Q: What does PBEsol give for hcp Sc (P6<sub>3</sub>/mmc) (under uniaxial strain of -1.5% in the [0001] direction)?
A: The mean transverse strain is 0.295 %.